Crystal; Space group; Functional; Remark; Heat of formation [eV atom⁻¹]
CoIn2Ni2; P3m1, #156; DFT-r2SCAN; doubtful; 0.07
IrNi; Pm-3m, #221; vdW-DF2; -; 0.11
ErFO; P4/nmm, #129; SevenNet-0 (machine-learned potential); -; -3.77
Hf2NZr; Immm, #71; N12; -; -0.91